Calculated properties

Crystal & Symmetry & Case & Method & Remark & Highest zone-center phonon [cm⁻¹] \\
\hline
intermetallic TiRuNiAl & P4mm, #99 & - & PBEsol & without LO-TO splitting & 411 \\
NaScCdH6 & P-6 & - & SevenNet-l3i5 (machine-learned potential) & without LO-TO splitting & 1266 \\
copper zinc gallium telluride (CuZn$_{2}$GaTe$_{4}$) & I$\bar{4}$2m, #121 & -1.6% (100) biaxial strain & MACE-MPA-0 (machine-learned potential) & without LO-TO splitting & 191 \\
monostrontium ruthenate & I4/mcm, #140 & (110)-plane biaxial strain: +1%, cell clamped out of plane & PET-OMat-S (machine-learned potential) & without LO-TO splitting & 601 \\
PtAu5 & Cmmm & - & HISS & without LO-TO splitting & 154 \\
BaZnTe2O7 & Ama2, No. 40 & at 2.5 GPa & r2SCAN & without LO-TO splitting & 799 \\
zinc silicide (Zn$_{4}$Si) & I$\bar{4}$2m, #121 & - & HSE06 & without LO-TO splitting & 313 \\
Ba$_{4}$SnSiTe$_{8}$ & Pm, #6 & - & r2SCAN & without LO-TO splitting & 354 \\
Nb$_{2}$V$_{2}$GeSi & P4mm, #99 & - & PBEsol & without LO-TO splitting & 408 \\
intermetallic NbW$_{2}$Mo$_{9}$ & Immm, #71 & - & r2SCAN & without LO-TO splitting & 271 \\
GaTaO4 & Cmmm & +1% uniaxial strain along [100] & r2SCAN & without LO-TO splitting & 824 \\
intermetallic CuPtAl$_{2}$ & Pmmm, #47 & - & HSE06 & without LO-TO splitting & 351 \\
CsRb2KH4 & Cmmm & - & revPBE0 & without LO-TO splitting & 716 \\
silver gallium ditelluride & P3m1, #156 & - & rVV10 & without LO-TO splitting & 211 \\
magnesium silver tin selenide (MgAg$_{2}$SnSe$_{4}$) & I$\bar{4}$, #82 & - & r2SCAN & without LO-TO splitting & 277 \\
Li$_{3}$SbSe$_{3}$S & Cm, #8 & - & PBEsol & without LO-TO splitting & 399 \\